1. h-BN (P63/mmc), Si on B's site next to Si on B's site, at the measured lattice, charge +1, spin 1/2, about C1 symmetry: PBEsol on HSE06 geometries sum of B atomic spin populations 0.12 electrons, sum of N atomic spin populations 0.31 electrons, sum of Si atomic spin populations 0.57 electrons
2. 3C-SiC (#216), boron–boron complex (B$_{\mathrm{Si}}$–B$_{\mathrm{Si}}$), 3C phase, -1 charge state, spin-1/2 state, near-Cs symmetry: DD-PBE0 on HSE06 geometries sum of B atomic spin populations 0.05 electrons, sum of C atomic spin populations 0.88 electrons, sum of Si atomic spin populations 0.07 electrons